DFT results

- WN (space group P63mc), (10-10) surface, 7.5 Å film: PBEsol work function 4.43 eV [expt.: WN (phase not stated): work function = 5 eV]
- Ga3 Zr1 (space group I4/mmm), (100) facet, 3.9 Å thick film: r2SCAN density of states within about 0.2 eV of the Fermi level 0.631 states/eV per atom
- ordered Ga$_{0.5}$Al$_{0.5}$N (space group P3m1), Ge at the Al position (Ge$_{\mathrm{Al}}$) (site 2 of 2), (0001)-oriented, in-plane biaxial strain of +1.6%, 1 of 8 sites doped: PBEsol calculated widest gap near the Fermi level 2.240 eV, calculated gap between filled and empty levels 0.000 eV
- Al2 Cu1 Mg1 (space group Cmcm), (001) facet, 3.5 Å thick film: r2SCAN work function 4.17 eV
- β-elemental tin (space group I4$_{1}$/amd), (110) facet, 10.5 Å thick film: PBE work function 4.18 eV [expt.: Sn (I41/amd): work function = 4.4 eV (W0 in W = W0 + alpha T, extrapolated to 0 K, thermionic emission)]
- PdS2 (space group Pbca), (010) surface, 8.4 Å film: PBEsol mean distance to the nearest neighbour 2.152 Å, distance between the film's outermost nuclei 7.143 Å, shortest distance between two atoms 2.048 Å
- Hf1 O4 Sn1 (space group Cmmm), neutral antisite Hf on the Sn sublattice (Hf$_{\mathrm{Sn}}$), 24-atom supercell at +1.6% (100) epitaxial strain ({110} in tetragonal indexing), pure-element chemical potentials: MACE-MPA-0 (machine-learned potential) defect formation energy -5.58 eV
- ordered Hf$_{0.5}$Ti$_{0.5}$GaAs (space group C2): PBEsol lowest optical phonon at the zone centre (negative if imaginary) 79.06 cm⁻¹
- In1 Ti1 (space group P$\bar{6}$m2), (11$\bar{2}$0) facet, 7.7 Å thick film: PBE mean distance to the nearest neighbour 2.822 Å, distance between the film's outermost nuclei 6.292 Å, shortest distance between two atoms 2.711 Å
- stishovite (silicon(IV) oxide) (space group P4$_{2}$/mnm), (110) facet, 9.0 Å thick film: PBE electron affinity 4.18 eV [expt.: SiO2 (phase not stated): electron affinity = 0.9 eV]
- Al5 Ga1 N6 (space group Cm), C at the N position (C$_{\mathrm{N}}$) (site 1 of 6), 5.56% C substitution: PBEsol net spin moment of the cell 1 μB, largest spin moment on one atom 0.177 μB
- IrCo2 (space group P-3m1): PBEsol (remark: not the ground state) lattice constant a 2.596 Å, lattice constant c 6.135 Å